DFT (r2SCAN) predicts that IrNb (P4/mmm, no. 123) (biaxially strained by -1.6% in the (110) plane) (remark: without LO-TO splitting) has a top zone-centre optical mode of 212 cm⁻¹.

DFT (r2SCAN) predicts that ordered CdS₀.₇₅Se₀.₁₂₅Te₀.₁₂₅ (R3m, no. 160) (remark: without LO-TO splitting) has a top zone-centre optical mode of 291 cm⁻¹.

rVV10 gives Ir₃Zn (Cmmm, no. 65) (remark: without LO-TO splitting) a top zone-centre optical mode of 199 cm⁻¹.

PET-OMat-S (machine-learned potential) gives Al₂CuNi (R3m, no. 160) (remark: without LO-TO splitting) a top zone-centre optical mode of 371 cm⁻¹.

In the lab, unstrained GeTe (rhombohedral, R3m) shows a highest zone-centre phonon of 140 cm⁻¹ (A1 mode, Raman). MACE-MPA-0 (machine-learned potential) predicts that rhombohedral germanium telluride (+0.5% uniaxial strain parallel to [11̄00]) (remark: without LO-TO splitting) has a top zone-centre optical mode of 140 cm⁻¹.

hybrid DFT (HSE06) gives Ti2Pt3 (C2/m) (remark: without LO-TO splitting) a top zone-centre optical mode of 296 cm⁻¹.

DFT (PBEsol) predicts that ordered CaSe₀.₂S₀.₆Te₀.₂ (Cm, no. 8) (remark: without LO-TO splitting) has a top zone-centre optical mode of 265 cm⁻¹.

optB88-vdW predicts that HKPd₂ (Fd3̄m, no. 227) (remark: without LO-TO splitting) has a top zone-centre optical mode of 1181 cm⁻¹.